The reaction [C4H10O3Si]H* + HfCp(NMe2)3 → [C4H10O3Si]Hf(C5H5)(NMe2)2* + HNMe2 (HfCp(NMe2)3 = (cyclopentadienyl)tris(dimethylamido)hafnium) at a full inhibitor layer of butyltrihydroxysilane (bound by Si(nBu)(OH)3 + NH2* → SiC4H11O3* + NH3; 3.4 per nm²) on amorphous Si₃N₄ surface with 4.3 NH₂ nm⁻² and 4.3 NH nm⁻² (1.16 nm² of surface per supercell) was studied in ωB97M-V//r2SCAN+rVV10 (remark: not checked against measurements; an unconfirmed saddle; its edge-sharing tetrahedra may be unusually reactive; one patch of a glass that a learned potential made; the slab has a lower form), where its E_TS − E(separated reactants) equals -0.40 eV and its E_a from the adsorbed state equals 0.50 eV. The reaction O-H* + Ru(acac)2(CO)2 → O-Ru(acac)(CO)2* + Hacac (Ru(acac)2(CO)2 = bis(acetylacetonato)dicarbonylruthenium) at a full inhibitor layer of (dimethylamino)trimethylsilane (bound by SiMe3(NMe2) + H* → SiC3H9* + C2H7N; 2.8 per nm²), less one molecule per cell, on amorphous SiO2 with 4.1 OH per nm² (1.45 nm² cell) was studied in HSE06-D3(BJ)//r2SCAN+rVV10 (remark: not checked against measurements; one patch of a glass that a learned potential made; the slab has a lower form; the top may be a constrained point on the way into the layer), where its E_TS − E(separated reactants) equals 0.88 eV and its ΔE_TS, inhibited minus uninhibited surface, each at its best site equals 1.28 eV. The reaction O-H* + HfCp(NMe2)3 → O-Hf(C5H5)(NMe2)2* + HNMe2 (HfCp(NMe2)3 = (cyclopentadienyl)tris(dimethylamido)hafnium) at a full inhibitor layer of pivalic acid (bound by tBuCOOH + OH* → C5H9O2* + H2O; 3.3 per nm²), less one molecule per cell, on amorphous HfO₂ with 6.7 OH per 100 Å² of surface (1.19 nm² of surface per supercell) was studied in rev-vdW-DF2//r2SCAN+rVV10 (remark: not checked against measurements; one patch of a glass that a learned potential made), where its E_TS − E(separated reactants) equals 1.61 eV, its E_a from the adsorbed state equals 2.50 eV, its ΔE_TS, inhibited minus uninhibited surface, each at its best site equals 3.01 eV, its ΔE_rxn (separated reactants → adsorbed products) equals 0.45 eV and its overall reaction energy, separated reactants to separated products equals 0.00 eV. Within r2SCAN+rVV10, the reaction HfI4 → HfI3* + I* at a full inhibitor layer of butanal (bound by butanal → C4H7O* + ½ H2; 3.8 per nm²), less one molecule per cell, on bare Ru(0001) (1.57 nm² cell) (remark: not checked against measurements; from a constrained structure, not a true saddle; the inhibitors move aside, over an unknown barrier) is found to have an E_TS − E(separated reactants) of -4.12 eV and a ΔE_TS, inhibited minus uninhibited surface, each at its best site of 1.45 eV. The reaction Hf(OtBu)4 → C16H35HfO4* + H* (by C-H scission; Hf(OtBu)4 = tetrakis(tert-butoxo)hafnium) at a full inhibitor layer of pyridine (bound by pyridine → C5H4N* + ½ H2; 4.7 per nm²) on bare W(110) (1.48 nm² cell) was studied in optB88-vdW//r2SCAN+rVV10 (remark: not checked against measurements; the inhibitors move aside, over an unknown barrier), where its E_TS − E(separated reactants) equals 2.01 eV, its E_a from the adsorbed state equals 3.25 eV, its ΔE_TS, inhibited minus uninhibited surface, each at its best site equals 4.36 eV and its ΔE_rxn (separated reactants → adsorbed products) equals 1.52 eV. Within ωB97M-V//r2SCAN+rVV10, the reaction O-H* + AlMe3 → O-AlMe2* + CH4 (AlMe3 = trimethylaluminium) at a full inhibitor layer of acetic acid (bound by AcOH + OH* → C2H3O2* + H2O; 5.4 per nm²) on amorphous Al2O3 with 7.2 OH per nm² (1.11 nm² cell) (remark: not checked against measurements; from a constrained structure, not a true saddle; one patch of a glass that a learned potential made; the reference layer relaxed to a lower form; the slab has a lower form) is found to have an E_TS − E(separated reactants) of -0.10 eV, an E_a from the adsorbed state of 1.25 eV and a ΔE_TS, inhibited minus uninhibited surface, each at its best site of 1.23 eV. Within optB88-vdW//r2SCAN+rVV10, the reaction [CH3O]* + Ru(EtCp)(dmpd) → dmpd* + [CH3O]Ru(EtCp) (Ru(EtCp)(dmpd) = (2,4-dimethylpentadienyl)(ethylcyclopentadienyl)ruthenium) at a full inhibitor layer of trimethoxy(propyl)silane (bound by Si(nPr)(OMe)3 → SiC5H13O2* + CH3O*; 1.7 per nm²) on pristine TiN(100) (1.78 nm² of surface per supercell) (remark: not checked against measurements; from a constrained structure, not a true saddle) is found to have an E_TS − E(separated reactants) of 4.35 eV.